Computed values

Calculations on Cr$_{5}$Ni$_{5}$Rh$_{2}$ [C2/m] with r2SCAN yield a bulk resistivity times mean free path along the axis where the product is largest of 25.3 ×10⁻¹⁶ Ω m².
With r2SCAN+rVV10, we obtain for C2HAgN4O2 [P21/c] a calculated bandgap energy of 1.59 eV.
Calculations on C$_{20}$H$_{16}$F$_{8}$I$_{4}$O$_{4}$ [P$\bar{1}$] with r2SCAN+rVV10 shifted to the HSE06 gap yield a photon energy at which the direct absorption coefficient reaches 1 μm⁻¹ of 4.86 eV, a calculated optical absorption onset relative to E$_{g}$ of 0.14 eV, a photon energy at which the direct absorption coefficient reaches 10 μm⁻¹ of 4.95 eV, an α at 589 nm (direct transitions only) of 0.00 per μm and a η$_{max}$ of an ideal 0.5 μm thick solar cell (direct transitions only) of 0.0 %.
With r2SCAN shifted to the HSE06 gap, we obtain for RbK2PrV2O8 [P-3m1, #164] (remark: 4f levels left out) a photon energy at which the direct absorption coefficient reaches 1 μm⁻¹ of 5.06 eV, a calculated optical absorption onset relative to E$_{g}$ of 0.07 eV, a photon energy at which the direct absorption coefficient reaches 10 μm⁻¹ of 5.35 eV, an α at 589 nm (direct transitions only) of 0.00 per μm and a η$_{max}$ of an ideal 0.5 μm thick solar cell (direct transitions only) of 0.0 %.
With r2SCAN + SOC, we obtain for FeCuGe$_{4}$ [I4/mcm] a MAE/V of 0.23 MJ/m³ and a magneto-crystalline anisotropy energy E$_{MCA}$ of 0.13 meV per magnetic atom.
With r2SCAN, we obtain for In2GaF8 [C2/m] an average Bader volume of In of 12.5 Å³, an average Bader volume of Ga of 6.7 Å³ and an average Bader volume of F of 13.2 Å³.
With r2SCAN, we obtain for BaMg2InSi [I4mm] an optical reflectivity R at 450 nm of 47 %, an optical reflectivity R at 550 nm of 48 %, an optical reflectivity R at 633 nm of 52 % and an optical reflectivity R at 650 nm of 52 %.
With r2SCAN+rVV10, we obtain for CsNdZnTe$_{3}$ [Cmcm] an average electron effective mass of 0.56 mₑ.
With r2SCAN, we obtain for Ba$_{3}$SrNb$_{2}$O$_{9}$ [P$\bar{3}$m1] a 5p-projected electron count per Ba site in the occupied bands of 5.9, a VBM-referenced center of mass of the occupied Ba 5p partial DOS of -10.91 eV, a 4d-projected electron count per Nb site in the occupied bands of 2.6, a VBM-referenced center of mass of the occupied Nb 4d partial DOS of -3.19 eV, a 2p-projected electron count per O site in the occupied bands of 5.1 and a VBM-referenced center of mass of the occupied O 2p partial DOS of -1.71 eV.
With r2SCAN+U, we obtain for CrO$_{2}$ [Pnma] an Im ε$_{inter}$ at ħω = 0.5 eV of 21, an Im ε$_{inter}$ at ħω = 0.75 eV of 20, an Im ε$_{inter}$ at ħω = 1 eV of 15, an Im ε$_{inter}$ at ħω = 1.25 eV of 10, an Im ε$_{inter}$ at ħω = 1.5 eV of 6.6 and an Im ε$_{inter}$ at ħω = 2 eV of 2.8.
Experiment gives Ag3(NO3)2(SCN) (P-1) a density of 4.4 g/cm³ (single crystal, X-ray density, X-ray diffraction). Calculations on Ag$_{3}$(NO$_{3}$)$_{2}$(SCN) [P$\bar{1}$] with r2SCAN yield an energy above the hull (EAH) of 654 meV atom⁻¹, a cohesive energy per atom of 3.77 eV/atom and a mass per unit volume of 4.33 g cm⁻³.
With r2SCAN+rVV10, we obtain for NaCuZrTe3 [Pnma] an electric field gradient V$_{zz}$ at Na of 0.39 ×10²¹ V/m², an EFG asymmetry (Na) of 0.47, a Na NQCC (absolute value) of 0.979 MHz, a highest zero-field quadrupole resonance frequency of the Na nuclei of 0.507 MHz, an electric field gradient V$_{zz}$ at Cu of 1.85 ×10²¹ V/m² and an EFG asymmetry (Cu) of 0.23.
With HSE06, we obtain for C$_{20}$H$_{14}$N$_{4}$O$_{4}$ [P$\bar{1}$] a calculated direct gap E$_{g}$^dir of 2.41 eV and a calculated band gap in the presence of spin-orbit coupling of 2.23 eV.
With r2SCAN, we obtain for Hf$_{2}$ON$_{2}$ [P1] a stiffness matrix element C$_{45}$ of 6.1 GPa, a stiffness matrix element C$_{46}$ of 0.6 GPa and a stiffness matrix element C$_{56}$ of 0.4 GPa.
With r2SCAN, we obtain for Y$_{2}$CoPt$_{3}$Ga$_{4}$ [P$\bar{4}$m2] a Fermi-level DOS including spin-orbit effects of 0.52 per eV per atom.
With r2SCAN, we obtain for AgInNpS$_{4}$ [Imma] an energy separation to the next valence band of the same spin of 0.05 eV.